Simulation summary

| formula | space group | system | theory | ionization energy [eV] |
|---|---|---|---|---|
| MgZn4S4Se(100) surface | Imm2, no. 44 | 5.8 Å slab | hybrid DFT (HSE06) | 6.28 |
| TaAsO5 | - | (100) surface slab, roughly 10 angstroms thick, using the ordered phase's crystallographic axes, outermost oxygen atoms replaced by sulfur | sX-LDA | 6.84 |
| CdHg2Te3 | I-4m2 | (100) surface, 9.2 Å film | DFT-PBEsol | 5.01 |
| indium gallium sulfide InGaS2 | C2/c, no. 15 | (010) surface plane, 11.9 Å slab | HISS | 6.16 |
| strontium yttrium gold selenide SrYAuSe3 | - | (010) surface slab, thickness: approx. 8 Å, indexing: ordered cell | hybrid DFT (HSE06) | 6.13 |
| In3Al2N2P3(100) surface | Imm2, no. 44 | 7.5 Å slab | DFT (r2SCAN) | 5.16 |
| AgInSeTe(010) surface | Cc, no. 9 | 13.3 Å slab | DFT-PBEsol | 5.31 |
| tin zinc oxide Sn2ZnO3 | Pmn21, no. 31 | nanosheet, 1-layer slab | DFT (LDA) | 5.62 |
| Cd5S2Se3(100) surface | C2, no. 5 | 4.7 Å slab | r²SCAN+rVV10 | 6.21 |
| perovskite SrHfS3 | Pnma | (100) surface, 3.5 Å film | hybrid DFT (HSE06) | 5.69 |
| potassium copper hydride KCuH2 | C2/m, no. 12 | (110) surface plane, 12.5 Å slab | hybrid DFT (HSE06) | 3.80 |
| AgIn2AsSe2(100) surface | I-4m2, no. 119 | 8.5 Å slab | HISS+SOC | 5.28 |